crystal & system & theory & remark & result \\
\hline
alpha-quartz GeO$_2$ & defect pair of substitutional yttrium on the germanium site and the hydrogen interstitial, charge 0, C1 symmetry, local vibrational mode: the 2nd highest of 4, a bend or wag of H across its bond to O & RPBE at r2SCAN's lattice & - & harmonic frequency calculated in the 72-atom host supercell with one k-point 1143 cm⁻¹ \\
otherwise uncovered (001) face of silicon in its 2×1 reconstruction & band of the bend of SiH bonded to Ge and two Si (2 modes per cell) at the reacting site after the step SiH2* → SiH* + H* (bridging neighbouring atoms of two dimers in one row (Ge and Ge)), 2.4 nm² cell & DFT-PBEsol & the product may have lower forms & harmonic freq. (intensity-weighted avg.) 585 cm⁻¹ \\
(101) surface of α-cristobalite SiO$_2$ with 4.9 Q³ silanols/nm² & band of the Si-O stretch of OH bonded to Si (the higher in wavenumber of 2 such; one mode per cell) at the reacting site after the step O-Hf(C5H5)2Cl* + H2O → O-Hf(C5H5)2(OH)* + HCl (earlier: HfCp2Cl2 binds at O-H and loses Cl as HCl), 1.6 nm² cell & r2SCAN+rVV10 & such values missed their lab check in r2SCAN+rVV10; the product may have lower forms & harmonic vibrational frequency 990 cm⁻¹; harmonic frequency ω of the deuterated analog (D for H) 990 cm⁻¹ \\
hydroxylated ($\bar{1}$11) face of monoclinic-phase HfO$_2$ with singly coordinated OH at 2.3 nm⁻² and bridging OH at 2.3 nm⁻² & band of the Si-O stretch of O bonded to Hf and Si (one mode per cell) at the reacting site after the step O-H* + SiCl4 → O-SiCl3* + HCl, 1.3 nm² cell & rev-vdW-DF2 & such values missed their lab check in r2SCAN+rVV10; the product may have lower forms & harmonic vibrational frequency 879 cm⁻¹ \\
β-Si$_3$N$_4$(0001) covered with NH$_2$ (6.0 nm⁻²) and NH (6.0 nm⁻²) & band of the rock of NH2 bonded to Si (the 3rd highest in wavenumber of 3 such; one mode per cell) at the reacting site after the step N-H* + Hf(NEtMe)4 → N-Hf(NEtMe)3* + HNEtMe, 1.5 nm² cell & r2SCAN+rVV10 & such values missed their lab check in r2SCAN+rVV10; the product may have lower forms & harmonic vibrational frequency 829 cm⁻¹; harmonic frequency ω of the deuterated analog (D for H) 676 cm⁻¹ \\
GaP & substitutional oxygen on the phosphorus site, charge +1, C3v symmetry, local vibrational mode: the 2nd highest of 2 found about its light atoms, in a phonon gap & PBEsol at r2SCAN's lattice & its lab check passed, but had no case like this & harmonic frequency calculated in the 64-atom host supercell with one k-point 266 cm⁻¹ \\
amorphous InGaZnO4 with 6.9 OH per nm² & band of the C-H stretch of CH bonded to two C and O (one mode per cell) at the reacting site after the step O-AlMe(OiPr)* + H2O → O-Al(OH)(OiPr)* + CH4 (earlier: AlMe2(OiPr) monomer binds at O-H and loses Me as CH4), 1.2 nm² cell & r2SCAN+rVV10 & such values missed their lab check in r2SCAN+rVV10; one small patch, and a learned potential made the glass; the product may have lower forms & harmonic vibrational frequency 3028 cm⁻¹; 0→1 transition wavenumber (Morse oscillator estimate) 2898 cm⁻¹; harmonic frequency ω of the deuterated analog (D for H) 2232 cm⁻¹ \\
GaN & defect pair of substitutional aluminum on the gallium site and substitutional boron on the gallium site, charge +1, Cs symmetry, local vibrational mode: the 7th highest of 10 found about its light atoms, in a phonon gap & DFT (r2SCAN) & its lab check passed, but had no case like this; further local modes may be missing & harmonic frequency 413 cm⁻¹; harmonic vibrational frequency with the defect's ¹¹B replaced by ¹⁰B 416 cm⁻¹ \\